DFT results

- α-cristobalite SiO₂(101) with single silanols (one OH per surface Si) at 4.9 per nm², reaction O-Sc(C5H5)2* + O3 → O-Sc(C5H5)(C5H5O3)* (oxidant's insertion; following O-H* + ScCp3 → O-Sc(C5H5)2* + CpH; the grafted Sc is bonded to one O and one OH of the surface), lateral cell area of 1.63 nm²: r²SCAN+rVV10 Bader charge of the reacting Sc atom at the transition state 1.91 e